Simulation summary

the study of a defect (r²SCAN, against HSE06's band edges, with one trapped carrier's self-interaction removed) predicts that lithium on the zinc site in Cd1 S1 Se4 Zn4 (space group Imm2, No. 44) has a defect formation enthalpy at mid-gap EF under the growth conditions most favourable to the defect of 0.09 eV. DFT-r2SCAN gives carbon in an interstitial position in magnesium zirconium nitride (MgZr2N) (space group R-3m, No. 166) a V(host + one C atom) − V(host) of -0.7 Å³ and a change in total magnetization of the cell upon insertion of one C atom of 0.00 μB. DFT-HSE06 gives Sr-åkermanite (Sr2MgSi2O7) a calculated min. direct gap of 6.68 eV. r²SCAN+rVV10 predicts that the (11-20) facet of lanthanum cobalt gallium oxide (La2CoGaO6) (space group R-3, No. 148) has a depth of the conduction band minimum below the vacuum level in semilocal DFT of 4.21 eV and a depth of the valence band maximum below the vacuum level in semilocal DFT of 5.73 eV. DFT-r2SCAN gives the (001) surface of Tb2Ni2Al (space group Immm) (no spin) an electron work function of 2.37 eV. DFT-r2SCAN gives magnesium scandium aluminum oxide (MgScAlO4) (space group P21/m, No. 11) a modulus of rigidity (G) of 78 GPa and a Young's modulus of 202 GPa. DFT-r2SCAN gives Ge1 Na2 O6 Te1 (space group R3, No. 146) a self-trapping energy EST of a hole of 1.016 eV and a self-trapped hole level depth of 2.75 eV. DFT-r2SCAN gives Ba15VGe16Si16 (space group P1) a mass density of 4.91 g/cm^3, a decomposition energy (negative if stable) of 120 meV per atom and an E_coh of 4.01 eV per atom. DFT-r2SCAN gives zirconium thallium carbide (Zr3TlC) (space group Pm-3m, No. 221) an atomic volume of 19.1 Å³ per atom. r²SCAN+U gives La2MoO5 (space group P4/m) a calculated band gap Eg of 1.03 eV. DFT-r2SCAN predicts that BaMg5Hg2 intermetallic (space group Immm, No. 71) has a formation energy of -0.28 eV per atom. DFT-r2SCAN gives sodium titanium fluoride (Na2TiF5) (space group P21/c, No. 14) a crystal elongation from the Wulff construction of 1.26, a particle flatness (Wulff model) of 1.04, a percentage area of the main crystallographic form in the equilibrium habit of 39 %, an area-weighted mean surface energy from the Wulff construction of 0.395 J m-2, a 5 nm particle formation energy of -3.307 eV per atom and a sphericity Ψ of the equilibrium particle shape of 0.88. r²SCAN+rVV10 predicts that the neutral tellurium vacancy in Ca5 Sb2 Te2 (space group C2/m, No. 12) (Te-rich) has a formation energy E_f of 3.63 eV. r²SCAN+rVV10 predicts that GeTe2 (space group P-3m1) has a modulus of rigidity (G) of 10 GPa and a Young's modulus of 28 GPa. DFT-HSE06 gives Nb1 O8 Rb3 (space group I-42m, No. 121) a net magnetic moment μ of 0.00 μ_B/atom. r²SCAN+rVV10 predicts that yttrium gallium sulfide (YGaS3) (space group Cmcm, No. 63) has a modulus of rigidity (G) of 30 GPa and a Young's modulus of 79 GPa.